We ran transition-state theory on r2SCAN+rVV10 on an isolated Ta adatom on Cu(100) under 1.5% biaxial tensile strain (remark: not checked against measurements; functionals disagree on its spin; the prefactor is assumed, and may be tenfold off) and found that its exchange rate per path with a surface atom at 25 °C is 360000 s⁻¹, its exchange rate per path with a surface atom at 100 °C is 8.3e+06 s⁻¹, its exchange rate per path with a surface atom at 250 °C is 3e+08 s⁻¹ and its exchange rate per path with a surface atom at 400 °C is 2.2e+09 s⁻¹.
We ran transition-state theory on PBEsol with r2SCAN+rVV10's prefactor on a single Cu adatom on Al(111) under 1.5% of biaxial tension (remark: not checked against measurements; the prefactor is assumed, and may be tenfold off) and found that its exchange rate per path with a surface atom at 25 °C is 560000 s⁻¹, its exchange rate per path with a surface atom at 100 °C is 1.2e+07 s⁻¹, its exchange rate per path with a surface atom at 250 °C is 4.3e+08 s⁻¹ and its exchange rate per path with a surface atom at 400 °C is 3.1e+09 s⁻¹.